Computed values

## bare RuAl(110), Br atom (bonded to H, and to Ru of the surface) of intact adsorbed HBr, coverage 1.00 per nm²
RPBE ΔSCF on r2SCAN+rVV10 geometries results
remark: its lab check passed, but had no case like this; at best metastable, as a reacted form is lower
core-level Br 3d5/2 binding energy (from the Fermi level, calibrated to one measured line): 70.71 eV

## bare (010) surface of NiSi (space group Pnma, b < a and b < c), Br atom (bonded to H, and to Ni of the surface) of intact adsorbed HBr, at a coverage of 0.89/nm²
r2SCAN ΔSCF on r2SCAN+rVV10 geometries results
remark: its lab check passed, but had no case like this; the thin slab distorts; the surface is metastable, as it has a lower form; at best metastable, as a reacted form is lower
core-level Br 3d5/2 binding energy (from the Fermi level, calibrated to one measured line): 70.75 eV

## clean (-111) face of ZrO2 in the monoclinic phase, Br atom (bonded to Zr of the surface) of reacted HBr (split into Br (on Zr) and H (on O)), at a coverage of 0.75/nm²
HSE06 ΔSCF on r2SCAN+rVV10 geometries results
remark: its lab check passed, but had no case like this; other products may be lower
core-level Br 3d5/2 binding energy (from the vacuum level of the adsorbate-free surface, calibrated to one measured line): 73.58 eV

## Ru(0001) with a quarter monolayer of atomic oxygen adsorbed at hcp hollows in a (2×2) arrangement, Br atom (bonded to 3 Ru of the surface; one of 2 alike) of reacted SiBr4 (split into Br2Si (on O and Ru) and 2 × Br (on Ru)), at a coverage of 0.99/nm²
PBEsol ΔSCF on r2SCAN+rVV10 geometries results
remark: its lab check passed, but had no case like this; other products may be lower
core-level Br 3d5/2 binding energy (from the Fermi level, calibrated to one measured line): 69.07 eV